Simulation summary

## La₂Os₂I (P6₃/mmc)
r2SCAN+rVV10 results
net spin moment: 0.0 Bohr magnetons per atom

## Sc₂Re₂C₃ (C2/m)
r2SCAN+rVV10 results
net spin moment: 0.0 Bohr magnetons per atom

## Th₃HgC (Pm-3m)
DFT-r2SCAN results
net spin moment: 0.0 Bohr magnetons per atom

## CaCdF₄ (R-3m)
DFT-r2SCAN results
net spin moment: 0.0 Bohr magnetons per atom

## CuZnSb (F-43m)
DFT-HSE06 results
net spin moment: 0.0 Bohr magnetons per atom

## La₃TiBi₅ (P6₃/mcm)
r2SCAN+rVV10 results
net spin moment: 0.0 Bohr magnetons per atom

## BaPdBi2 (P4/nmm)
r2SCAN+rVV10 results
net spin moment: 0.0 Bohr magnetons per atom

## Cs₂LiInF₆ (Fm-3m)
DFT-r2SCAN results
net spin moment: 0.0 Bohr magnetons per atom

## AgS2 (Pa-3)
DFT-r2SCAN results
net spin moment: 0.0 Bohr magnetons per atom

## NaHfZrTe₃ (R3m)
DFT-r2SCAN results
net spin moment: 0.0 Bohr magnetons per atom

## Ba4N2ClF (R-3m)
r2SCAN+rVV10 results
net spin moment: 0.0 Bohr magnetons per atom

## zirconium monosulfide (P4/nmm)
DFT-r2SCAN results
net spin moment: 0.0 Bohr magnetons per atom